{"compound": "monoclinic ordered ScOI0.5Br0.5 (100)", "space_group": "C2/m, #12", "method": "r2SCAN+rVV10", "semi-local DFT electron affinity (EA) [eV]": 3.71, "semilocal IP [eV]": 6.66}